Computed values

| compound | space group | case | method | remark | result | lab value |
|---|---|---|---|---|---|---|
| the gas-phase reaction SiH2(CH3)2 → C2H6 + SiH2 | - | - | rev-vdW-DF2//PBE0-D3(BJ) | not checked against measurements | Δ<sub>r</sub>H(298 K) 263.2 kJ mol⁻¹ | - |
| substitutional P at the Ti site 3.1 Å below the Si/Ti-terminated TiSi(210) surface | - | axes b < c < a, P relaxes off the site | RPBE on rescaled rev-vdW-DF2 geometries | the same calculation in rev-vdW-DF2 missed its lab check on pure metals; metastable, as a structure with a displaced host atom lies lower | energy change on replacing one titanium atom with phosphorus drawn from gaseous PH<sub>3</sub> less 3/2 H<sub>2</sub>, the removed atom going to solid titanium 3.01 eV; segregation energy E<sub>seg</sub> with respect to the same type of site at a depth of 5.1 Å (negative if this site is favoured) -0.58 eV | - |
| gas-phase ion-pair formation e⁻ + SiH3(CH2Ph) → SiH2(CH2Ph)⁺ (rearranged) + H⁻ + e⁻ | - | - | B2GP-PLYP-D3(BJ)//ωB97X-D3(BJ) | not checked against measurements | thermodynamic energy threshold E<sub>thr</sub> at 0 K 9.70 eV | - |
| single HCl molecule on suspended single-layer h-BN containing a one-ring, six-atom vacancy with 6 singly H-terminated edge atoms | - | - | transition-state theory on RPBE-D3(0) on r2SCAN+rVV10 geometries | not checked against measurements; rough, by a factor of ten or more; no tunnelling | log10(rate/s⁻¹) for single-pore barrier crossing from the gas (p = 1 bar, T = 25 °C) -23.3; log10(rate/s⁻¹) for single-pore barrier crossing from the gas (p = 1 bar, T = 400 °C) -7.6 | - |
| gas-phase reaction [ZnF2]2 → 2 ZnF2 | - | - | r2SCAN-D4//PBE0-D3(BJ) | not checked against measurements | ΔH<sub>diss</sub>(298 K) 124.9 kJ mol⁻¹ | - |
| bare Co(0001) | - | reaction [C4H9S]* + Ru(tmm)(CO)3 → [C4H9S]Ru(tmm)(CO)2* + CO (Ru(tmm)(CO)3 = tricarbonyl(trimethylenemethane)ruthenium) at a full inhibitor layer of butanethiol (bound by BuSH → C4H9S* + ½ H2; 6.1 per nm²), 1.47 nm² cell, gas at 10 Pa | transition-state theory on r2SCAN+rVV10 | not checked against measurements; from a constrained structure, not a true saddle; with estimated vibrations | log10 of the pre-exponential factor for the reaction from the adsorbed state in s⁻¹ at 250 °C 12.5; base-10 logarithm of the unimolecular rate constant from the adsorbed state in s⁻¹ at 250 °C -56.8 | - |
| β-ZrF<sub>4</sub> (100) surface | - | reaction Zr(NH2)2* + 2 F* → Zr vacancy + ZrF2(NH2)2(g) at a top Zr atom (originally bonded to 6 F), 1.54 nm² supercell | rev-vdW-DF2//r2SCAN+rVV10 | not checked against measurements; a state may be metastable | desorption energy of the etching product 3.29 eV | - |
| conversion of an adsorbed C6 ring into an adsorbed C6 chain on Ru(10-15) | - | chain-C6: a chain of bare carbon atoms, ring-C6: a ring of bare carbon atoms | optB88-vdW//rev-vdW-DF2 | not checked against measurements | Δ<sub>r</sub>E for separately adsorbed species -1.50 eV | - |
| CsCl-type LaIn | Pm-3m | - | RPBE | the lattice has imaginary phonons at 295 K in one or more functionals | cell parameter a 4.008 angstrom | a = 3.985 Å (CsCl type, 298 K) |
| an isolated pair of neutral Ca and Pt atoms | - | lowest electronic state found, relative to the separate atoms | scalar-relativistic PBE0 | not checked against measurements | interaction potential at an internuclear distance of 0.3 Å 8880.1 eV; interaction potential at an internuclear distance of 0.35 Å 5958.2 eV; interaction potential at an internuclear distance of 0.4 Å 4103.0 eV; interaction potential at an internuclear distance of 0.45 Å 2891.1 eV; interaction potential at an internuclear distance of 0.5 Å 2090.1 eV; interaction potential at an internuclear distance of 0.6 Å 1164.8 eV | - |
| amorphous InGaZnO4 (cooled at 3 K/ps) | - | O atom (of a hydroxyl; neighbours In at 2.19 Å (which has 6 O), In at 2.21 Å (6 O), In at 2.26 Å (6 O); H at 1.021 Å; 1.02 Å from the defect) at interstitial H (charge +1; as a hydroxyl; nearest metals Ga at 2.5 Å, Ga at 2.6 Å, In at 2.6 Å, In at 2.7 Å and In at 2.7 Å) | LAK on r2SCAN geometries | such values missed their lab check; a learned potential made the glass | oxygen-17 quadrupolar coupling C_Q -3.10 MHz; asymmetry parameter η of the electric field gradient tensor 0.21 | - |
| aqueous Si(OSiH<sub>3</sub>)<sub>3</sub>–F + H2O reaction (Si–F cleavage assisted by H<sub>3</sub>PO<sub>4</sub>, cluster model of fluorinated SiO<sub>2</sub>) | - | extra explicit waters: 3, etchant: 1 M, mechanism: associative | PBE0-D3(BJ)/SMD//B3LYP-D4 | this method missed its lab check | ΔG‡(25 °C, largest rise from reactants or any earlier minimum) 71.7 kJ mol⁻¹; log10 of the Eyring rate constant per bond (s⁻¹) at 25 °C and 1 M etchant 0.2 | - |
| interstitial Ag in amorphous TiN | - | starting positions at the largest voids, after relaxation, mean over sites | PBEsol on r2SCAN geometries | not checked against measurements; a learned potential made the glass; the glass settled further at some sites | E<sub>sol</sub> vs. bulk Ag 1.67 eV | - |
| a-HfO<sub>2</sub>/a-InGa<sub>3</sub>Zn<sub>2</sub>O<sub>8</sub> interface with a nearby oxygen vacancy | - | 0.2 Å into the amorphous HfO2 from interface 1, total charge 0, reaction: the O vacancy + H2 → 2 H on its cations | RPBE + transition-state theory with a kT/h prefactor | one path at one site in one model; the products have a lower arrangement; not checked against measurements | log10(k<sub>rev</sub>/s⁻¹) with zero-point energy correction at 125 °C 6.0; log10(k<sub>rev</sub>/s⁻¹) with zero-point energy correction at 400 °C 9.1 | - |
| electron-attachment-induced PF<sub>3</sub> loss from gas-phase RhH(PF<sub>3</sub>)<sub>2</sub> giving RhH(PF<sub>3</sub>)⁻ | - | - | PBE0-D3(BJ)//ωB97X-D3(BJ) | not checked against measurements | thermodynamic energy threshold E<sub>thr</sub> at 0 K 0.17 eV | - |
| bare Mo(110) slab | - | MoCl5 adsorbed on a full inhibitor layer of pentanenitrile (bound by BuCN → C5H8N* + ½ H2; 2.6 per nm²), in-plane cell area 1.54 nm², pressure of the gas 10 Pa | transition-state theory on rev-vdW-DF2//r2SCAN+rVV10 | not checked against measurements; with estimated vibrations | log₁₀ of the equilibrium fractional surface coverage of the undissociated molecule at 400 °C, reactions excluded -2.2 | - |
| production of NCO⁻ plus SiH<sub>2</sub> by dissociative attachment of a free electron to vapor-phase SiH<sub>2</sub>(NCO) | - | - | CCSD(T)//ωB97X-D3(BJ) | not checked against measurements | thermodynamic energy threshold E<sub>thr</sub> at 0 K 0.38 eV | - |
| gas-phase dissociative ionization e⁻ + Al(C5Me5)Me → AlMe⁺ + C5Me5 + 2 e⁻ | - | - | ωB97M-V//ωB97X-D3(BJ) | not checked against measurements | thermodynamic energy threshold E<sub>thr</sub> at 0 K 9.52 eV | - |
| one Au atom on free-standing monolayer h-BN with a six-atom hole (one ring) whose 6 rim atoms each carry one H | - | at its landing site | r2SCAN+rVV10 | this method missed its lab check | magnitude of z relative to the sheet midplane 1.86 angstrom | - |
| wurtzite AlN with Y on 16.7% of the cation sites | - | (0001) film at -3% biaxial strain, one quasi-random Al40Y8N48 cell, single domain | PBEsol | the same calculation in r2SCAN+rVV10 missed its lab check | effective thin-film piezoelectric coefficient d<sub>33</sub>,f (substrate-clamped, along the surface normal) 3.68 pm/V | - |
| reaction cyclo[CCHCHCHCHCH]* → CHCHCHCHCHC* on Si-terminated tetragonal MoSi2(112) | - | - | harmonic transition-state theory on optB88-vdW//rev-vdW-DF2 | the same calculation in rev-vdW-DF2 missed its lab check on barriers; the surface itself rearranges; a much lower path may exist | log10 k<sub>fwd</sub> (s⁻¹) at 200 °C -12.2; log10 k<sub>fwd</sub> (s⁻¹) at 300 °C -8.0; log10 k<sub>fwd</sub> (s⁻¹) at 400 °C -5.0; log10(k<sub>rev</sub>/s⁻¹) at 300 °C -1.0 | - |
| gaseous RuCl2(OH)⁻ | - | quintet, anion of: dichloro(hydroxo)ruthenium | ωB97M-V//ωB97X-D3(BJ) | the singlet is spin-contaminated, so the true gap may differ much | E<sub>el</sub>(S = 0) − E<sub>el</sub>(S = 2) 0.47 eV | - |
| Al(C<sub>2</sub>H<sub>5</sub>)Cl<sub>2</sub> on Al/Rh-terminated RhAl(110) | - | - | rev-vdW-DF2 | - | change in zero-point energy upon adsorption 0 eV; q<sub>Bader</sub>(ads) -0.06 e; work function change upon adsorption at one adsorbate per 1.01 nm² -0.08 eV; harmonic ν<sub>max</sub> of the adsorbate 2977 cm-1 | - |
| bare W(110) | - | tricarbonyl(trimethylenemethane)ruthenium adsorbed on a full inhibitor layer of butanethiol (bound by BuSH → C4H9* + S* + ½ H2; 2.7 per nm²), less one molecule per cell,, 1.48 nm² cell | r2SCAN+rVV10 | the inhibitors move aside, over an unknown barrier | shortest Ru–W distance between the molecule and the surface (Ru in the molecule, W in the surface) 2.72 angstrom; shortest C–W distance between the molecule and the surface (C in the molecule, W in the surface) 1.98 angstrom; precursor Ru height above the top non-hydrogen atom of the undisturbed layer -2.0 angstrom; net molecular charge in the adsorbed state (Bader partitioning) -2.58 e | - |
| phosphosilicate glass with one P to eight Si (modelled as Si32P4O74) | - | one CH4 molecule | r2SCAN+rVV10 | not checked against measurements; the glass is a bond-switching model; in some cells the gas only turns or shifts at the saddle, or counted from a lower form of the glass, or one of the path's saddles is unconfirmed, so the barrier may be too low | gas permeation barrier, taken as the maximum insertion energy along the easiest path through the glass with respect to the free gas (median of 5 supercells) 1.24 eV; gas permeation activation barrier with zero-point vibrational energy (free gas to the highest point on the easiest path through the amorphous matrix, median for 5 cells) 1.34 eV; median diffusion barrier over 5 cells (highest point on the lowest-barrier path through the glass, relative to the lowest-energy site) 1.55 eV; ZPVE-corrected diffusion energy barrier (top of the easiest percolation path through the glass, lowest-energy site taken as zero, median over 5 cells) 1.58 eV | - |
| F on O's site in a stack of orthorhombic Hf0.5Zr0.5O2 between TiN(111) electrodes with 5.6 more O per nm² | - | 7.1 Å from the electrode's outer plane at interface 1, in the orthorhombic Hf0.5Zr0.5O2, at a site bonded to 2 Hf + 1 Zr, 6.3×10¹³ per cm² | LAK | one site in one model; not checked against measurements | formation energy at the metal gate Fermi level, chemical potentials from F<sub>2</sub> and O<sub>2</sub> molecules 0.71 eV | - |
| H_i in a-In-Ga-O (In:Ga = 1:1) | - | structure 2, 180 atoms per cell | r2SCAN + transition-state theory | a learned potential made the glass; not checked against measurements | H/D isotope effect on diffusivity (D<sub>H</sub>/D<sub>D</sub>) at 100 °C 1.6; H/D isotope effect on diffusivity (D<sub>H</sub>/D<sub>D</sub>) at 200 °C 1.5; H/D isotope effect on diffusivity (D<sub>H</sub>/D<sub>D</sub>) at 300 °C 1.4; H/D isotope effect on diffusivity (D<sub>H</sub>/D<sub>D</sub>) at 400 °C 1.4 | - |
| overlayer of Al<sub>2</sub>O<sub>3</sub> on (001)-oriented In<sub>0.5</sub>Ga<sub>0.5</sub>As terminated by cations | - | Ga atom (bonded to 1 O at 1.80 Å and 2 As at 2.42 to 2.50 Å; 0.0 Å from the defect's centre; 0.9 Å into the In0.5Ga0.5As from the interface) at a Ga dangling bond (backed by two As and one O) (charge +1; 0.9 Å into the In0.5Ga0.5As from the interface) in a stack | r2SCAN ΔSCF on HSE06 geometries | atoms' shifts narrowly missed their lab check; one small model of the interface; the alloy is an ordered stand-in | defect-induced shift in the Ga 2p binding energy of the same atom 1.14 eV | - |
| second transition state in the aqueous cleavage of the Ge-Ge bond of Ge(GeH3)(OH)2-GeH3 (a cluster model of germanium) by HF with H3O⁺ | - | 3 further explicit waters, etchant at 1 mol/L, its parts already together, associative path; at this point: Ge-Ge breaks and 2 H transfers | B3LYP-D4/C-PCM | - | Ge–Ge distance to the leaving group 3.566 angstrom; absolute value of the imaginary frequency 50 cm-1 | - |
| clean (010)-oriented NiSi surface (Pnma convention, b shorter than a and c) | - | surface Ni atom (bonded to H and 5 Si, and to Ge of the adsorbate; 0.2 Å above the adsorbate-free surface's top heavy atom) beside reacted GeH4 (split into GeH3 (on Ni and Si) and H (on Si)), adsorbate coverage of 0.89 per nm² | r2SCAN on r2SCAN+rVV10 geometries | the thin slab distorts; the surface is metastable, as it has a lower form; other products may be lower | ground-state Bader charge of Ni -0.17 e; Ni Bader charge (core-hole state, incl. hole charge) 0.13 e | - |
| TaN | Fm-3m | randomly placed O atoms on N sites, 5.8 per 100 lattice sites, or 12% of the N sites | PBEsol | the perfect host distorts too; many defects may have changed form on relaxing; a cell changed shape, which a film might not allow; not fully relaxed | typical spacing from one oxygen atom to the closest other oxygen atom 3.20 angstrom; typical shortest O–N distance for each O atom 2.56 angstrom; typical shortest O–Ta distance for each O atom 2.15 angstrom; typical spacing from one nitrogen atom to the closest other nitrogen atom 2.73 angstrom; typical shortest N–Ta distance for each N atom 2.14 angstrom; typical spacing from one tantalum atom to the closest other tantalum atom 2.89 angstrom | - |
| gas-phase dissociative ionization e⁻ + Ti(MeCp)Br3 → Ti(MeCp)Br2 + Br⁺ + 2 e⁻ | - | - | r2SCAN-D4//ωB97X-D3(BJ) | not checked against measurements | thermodynamic energy threshold E<sub>thr</sub> at 0 K 15.06 eV | - |